Computed values

[transition-state theory on ωB97M-V//r²SCAN+rVV10] dried a-SiO2 with strained, exposed Si sites and 1.4 free OH/nm², reaction GeCl4 → GeCl3* + Cl*, in-plane cell area 1.45 nm², pressure of the gas 10 Pa (remark: r2SCAN+rVV10 missed its lab check on sticking probabilities; one patch of a glass that a learned potential made; the slab has a lower form; with estimated vibrations): log10 of the surface reaction rate constant relative to the adsorbed state, k in s⁻¹, T = 250 °C = 6.1
[transition-state theory on optB88-vdW//r²SCAN+rVV10] non-crystalline Si3N4 with 4.3 surface NH2 and 4.3 surface NH per square nanometer, reaction N-H* + Ru(cymene)(chd) → N-Ru(chd)(cymene·H)* (Ru(cymene)(chd) = (1,3-cyclohexadiene)(p-cymene)ruthenium), in-plane cell area 1.16 nm², pressure of the gas 10 Pa (remark: r2SCAN+rVV10 missed its lab check on sticking probabilities; a lower path may exist; crowded by its periodic images; its edge-sharing tetrahedra may be unusually reactive; one patch of a glass that a learned potential made; the saddle may be that of another motion; the slab has a lower form; with estimated vibrations): log10 of the surface reaction rate constant relative to the adsorbed state, k in s⁻¹, T = 250 °C = -1.2